## Mn$_{2}$Fe$_{6}$GeAs$_{7}$ [Pm]
r2SCAN meta-GGA results
shear modulus: 67 GPa
Young's modulus: 158 GPa

## BaCa3Te2Se2 [P4/nmm], (001) surface
r2SCAN+rVV10 results
ionization energy: 3.3 eV